DFT results

crystal	symmetry	case	method	remark	ballistic conductance relative to the clean film along the same crystal direction
TiSi2	Fddd	free-standing 0.87 nm thick (111) film, with a the shortest axis and c the longest, 14 atomic layers, both faces Si-terminated and cut 0.28 Å above the next Si layer, with 4.4 F atoms/nm² adsorbed in an ordered layer on the top face, 300 K, current along [1-10]	RPBE on rescaled r2SCAN geometries	not checked against measurements; for the clean film: partly reconstructed from the ideal cut	0.795